Simulation summary

compound, symmetry, case, functional, remark, result
Ga7Al3, P-1, "Sn substituting for Ga (site 4 of 4), 1 in 28", HSE06, "doubtful: the cells may differ in a second way, such as a distortion that only some of them made, so their differences needn't come from the stated change", electronic density of states near the Fermi level (within about 0.4 eV) 0.321 states/eV per atom
ZrSn₂TiTe₈, C2/m, -, HSE06+D3(BJ), -, calculated band-gap energy 0.0 eV
Ti₃Co₂Au₃, P-62m, "Cu atom occupying an Au lattice site (CuAu), 1 in 9", HSE06, -, ΔE_sub 0.4 eV
Ag₃In₂GaSe₆, C2, "Pb atom occupying an In lattice site (PbIn) (site 1 of 3), 1 in 4", PBEsol, doubtful, total spin magnetic moment of the cell 0.336 μ_B; highest spin moment of any atom 0.042 μ_B
BaPd₂Al₉, P6/mmm, "Ni atom occupying a Pd lattice site (NiPd), 1 in 4", PBEsol, -, ΔE_sub 0.1 eV
TaNb₂Al₉, C2/m, "(100) slab, 4.3 Å film", r²SCAN, -, electronic density of states near the Fermi level (within about 0.2 eV) 1.101 states/eV per atom
Sr₂Zn₃InGe₄, P-4m2, -, LDA, -, electronic density of states near the Fermi level (within about 0.4 eV) 0.255 states/eV per atom
ZrTiNb₂N₄, P3m1, -, PBEsol+DMFT, -, max. long-lived d moment (PM state) 0.112 μ_B; instantaneous d-shell moment (maximum over sites) 1.573 μ_B
NbW₃S₅Te₃, P3m1, "neutral W-on-Te antisite defect (WTe) (site 1 of 3), 36-atom cell, from the pure elements", optB86b-vdW, doubtful: it includes the strain energy of another functional's geometry, defect formation energy 3.9 eV
YRh₂Zn₂, P4/mbm, "(100) slab, 14.4 Å film", HSE06, -, electronic density of states near the Fermi level (within about 0.2 eV) 0.309 states/eV per atom
Mg3Pt2PdGa3, P-62m, "(10-10) surface, 18.1 Å film", HSE06, doubtful: it includes the strain energy of another functional's geometry, surface energy σ 1.2 J/m^2
Mg₃RhCu₂In₃, -, "(10-10)-oriented film, about 13 Å thick (on the ordered crystal's own axes), with Cd for the outermost In", vdW-DF3-opt2, -, calculated band-gap energy 0.0 eV
Nb₂W₅, R-3m, "(0001) slab, 12.9 Å film", optB88-vdW, doubtful: it includes the strain energy of another functional's geometry, surface energy σ 3.6 J/m^2
TiIrCo₄, F-43m, "Cu atom occupying a Co lattice site (CuCo), 1 in 16", r²SCAN, doubtful, electronic density of states near the Fermi level (within about 0.4 eV) 0.943 states/eV per atom; spin polarization P close to the Fermi level -46.27 %; total spin magnetic moment of the cell 26.02 μ_B; highest spin moment of any atom 1.901 μ_B
In₃P₂Sb, Cm, "Cd atom occupying an In lattice site (CdIn) (site 6 of 6), 1 in 18", SevenNet-0 (machine-learned potential), -, ΔE_sub 0.0 eV
Ba4SiGe, R-3m, "(11-20) surface, 5.5 Å film", r2SCAN+D3(BJ)-ATM, -, surface energy σ 0.5 J/m^2